According to DFT-PBEsol, Ti3Nb3Pt2 (Pmm2, No. 25) has a lowest optical phonon at the zone centre (negative if imaginary) of 105.4 cm⁻¹.